Calculated properties

When a regular Hf atom (as a self-trapping site) near the interface of amorphous HfO2 on amorphous SiO2 (1.7 Å from interface 1 in a-HfO2, coordinated by 6 O) is calculated with HSE06 hybrid DFT (remark: one site in one model; shallow levels aren't counted), the q(EF = E_VBM), a-HfO2 is 0.00 e and the defect charge state with the Fermi level at the conduction band edge of amorphous HfO2 is -2 e.